First-principles data

Within r2SCAN+rVV10, monoclinic BiAsTe3 (Cm, #8) is found to have an average electron effective mass of 0.17 mₑ.

Within TASK, LaScO2S (P4mm) is found to have an average electron effective mass of 0.85 mₑ.

rhombohedral RbB2NbO6 (R-3, #148) was studied in DFT (r2SCAN) (remark: doubtful), where its average electron effective mass equals 1.06 mₑ.

Within DFT-PBEsol, orthorhombic AlVO4 (Cmcm, #63) (remark: doubtful) is found to have an average electron effective mass of 2.27 mₑ.